Simulation summary

Co₃Cu₅ (R3̄m, No. 166), palladium at the copper position (Pd_Cu) (next to 6 Co and 6 Cu), dopant: Pd, 20%
functional: r²SCAN
N(E) within ~0.4 eV of EF: 0.624 states/eV per atom
DOS spin polarization near EF: -54.24 %
total magnetic moment per cell: 5.723 μ_B
maximum local spin moment: 1.953 μ_B

Bi₂S₃O₁₂ (C2/c, No. 15), bromine at the oxygen position (Br_O) (site 1 of 6), 1 of 24 replaced
functional: r²SCAN
total magnetic moment per cell: 1 μ_B
maximum local spin moment: 0.336 μ_B

LaSe₂ (P2₁/c, No. 14)
functional: r²SCAN+rVV10+SOC
remark: doubtful: it includes the strain energy of another functional's geometry
formation energy per atom: -2.04 eV per atom

Y₅Ge₃ (Fmmm, No. 69), indium at the germanium position (In_Ge) (9-fold site), 1 of 12 replaced
functional: DFT-LDA
remark: doubtful: it includes the strain energy of another functional's geometry
substitution energy: 1.16 eV

ordered Mg₀.₅Zn₂.₅Hf₂ (P4/mmm, No. 123)
functional: r²SCAN
formation energy per atom: -0.18 eV per atom

D022 WNi₃, neutral vacant tungsten site (Va_W), in the tungsten-rich limit, using a cell of 36 atoms
functional: SevenNet-l3i5 (machine-learned potential)
formation energy: 1.82 eV

GeSiO4 (I-4)
functional: GAM
theoretical widest DOS gap near the Fermi level EF: 4.847 eV
theoretical energy separation between the highest filled and lowest empty states: 4.847 eV

Hf₂CuIn(100) surface (I4/mmm, No. 139), 11.0 Å thick layer
functional: r²SCAN
average nearest-neighbor distance: 2.802 angstrom
vertical distance between the film's topmost and bottommost nuclei: 8.994 angstrom
shortest interatomic distance d_min: 2.685 angstrom